First-principles data

[PBEsol] Zn4InGaO7 (P63/mmc): G_H = 49.89 GPa, Young's modulus E in the Hill approximation = 135.3 GPa, elastic constant C11 = 227.6 GPa, elastic constant C12 = 132.1 GPa, elastic constant C13 = 110.0 GPa
[PET-OMat-S (machine-learned potential)] tetragonal Fe2CsP2 (No. 139): G_H = 33.92 GPa, Young's modulus E in the Hill approximation = 81.67 GPa, elastic constant C11 = 114.0 GPa, elastic constant C12 = 26.34 GPa, elastic constant C13 = 20.85 GPa, elastic constant C33 = 65.23 GPa
[PET-OMat-S (machine-learned potential)] HT-PtTiGe (No. 62): G_H = 64.99 GPa, Young's modulus E in the Hill approximation = 172.7 GPa, Poisson's ratio (Hill) = 0.329, aggregate compressional wave velocity V_P = 4.810 km/s, transverse elastic wave velocity in the polycrystal = 2.428 km/s, elastic Debye temperature θ_D = 322.7 K
[MEAM (force field)] orthorhombic Ni2Ti (No. 71) (remark: doubtful: it relaxed to a cell whose proportions differ from the given one's by over 8%): G_H = 58.81 GPa, Young's modulus E in the Hill approximation = 154.3 GPa, Poisson's ratio (Hill) = 0.312
[r2SCAN] BaCaTe2 (P4/mmm), on the lattice of BaSrTe2: G_H = 18.38 GPa, Young's modulus E in the Hill approximation = 44.63 GPa, elastic constant C11 = 49.03 GPa, elastic constant C12 = 19.77 GPa, elastic constant C13 = 8.92 GPa
[r2SCAN] orthorhombic Co2Rh3 (No. 65) (remark: doubtful): G_H = 108.5 GPa, Young's modulus E in the Hill approximation = 280.5 GPa, Poisson's ratio (Hill) = 0.293, aggregate compressional wave velocity V_P = 5.811 km/s, transverse elastic wave velocity in the polycrystal = 3.144 km/s, elastic Debye temperature θ_D = 445.3 K
[MACE-MPA-0 (machine-learned potential)] monoclinic CeK3Sb2S8 (No. 14): G_H = 4.53 GPa, Young's modulus E in the Hill approximation = 11.94 GPa, Poisson's ratio (Hill) = 0.318, aggregate compressional wave velocity V_P = 2.429 km/s, transverse elastic wave velocity in the polycrystal = 1.255 km/s, elastic Debye temperature θ_D = 132.8 K
[SevenNet-0 (machine-learned potential)] Li6H2ClF3 (Cm) (remark: doubtful: it relaxed to a cell whose proportions differ from the given one's by over 8%): G_H = 23.37 GPa, Young's modulus E in the Hill approximation = 59.73 GPa, Poisson's ratio (Hill) = 0.278, aggregate compressional wave velocity V_P = 6.432 km/s, transverse elastic wave velocity in the polycrystal = 3.567 km/s, elastic Debye temperature θ_D = 544.5 K
[EAM (force field)] Au3Ag7 (C2/m): G_H = 34.19 GPa, Young's modulus E in the Hill approximation = 93.45 GPa, Poisson's ratio (Hill) = 0.366, aggregate compressional wave velocity V_P = 3.493 km/s, transverse elastic wave velocity in the polycrystal = 1.604 km/s, elastic Debye temperature θ_D = 210.0 K
[MACE-MPA-0 (machine-learned potential)] tetragonal In2Ga2La2O (No. 139): G_H = 15.49 GPa, Young's modulus E in the Hill approximation = 40.77 GPa, elastic constant C11 = 58.68 GPa, elastic constant C12 = 18.55 GPa, elastic constant C13 = 25.81 GPa, elastic constant C33 = 81.41 GPa
[SevenNet-0 (machine-learned potential)] monoclinic CuAg2Co3 (No. 12) (remark: doubtful: it relaxed to a cell whose proportions differ from the given one's by over 8%): G_H = 33.78 GPa, Young's modulus E in the Hill approximation = 93.53 GPa, Poisson's ratio (Hill) = 0.385, aggregate compressional wave velocity V_P = 4.361 km/s, transverse elastic wave velocity in the polycrystal = 1.889 km/s, elastic Debye temperature θ_D = 267.9 K
[PET-MAD-S 1.6+D3(BJ) (machine-learned potential)] LuTeF (Cmcm): G_H = 47.35 GPa, Young's modulus E in the Hill approximation = 111.9 GPa, Poisson's ratio (Hill) = 0.181